DFT results

trigonal B3PAsSb in P3m1, -1.5% (0001) biaxial strain | r2SCAN | volume 14.1 Å³ per atom
monoclinic MgYCuP2 in Cm | MACE-MPA-0 (machine-learned potential) | volume 19.2 Å³ per atom
hexagonal Hf2CP in P63/mmc | HSE06 | volume 15.1 Å³ per atom
tetragonal LiZn2GaS4 in I-42m | r2SCAN | volume 19.7 Å³ per atom